| Compound | Symmetry | System | Functional | Result |
|---|---|---|---|---|
| FeIrBr6 | C2, no. 5 | temperature: 300 | Boltzmann equation in r2SCAN+U+rVV10 | vdW-corrected r2SCAN+U average fractional phonon linewidth at 300 K 1.2 %; relative contribution of phonon coherences to the lattice thermal conductivity at 300 K (BTE, r2SCAN+U) 1.93 % |
| quadruple perovskite SrCu3Sn4O12 | - | - | Boltzmann equation in r2SCAN+U+rVV10 | vdW-corrected r2SCAN+U average fractional phonon linewidth at 300 K 1.02 % |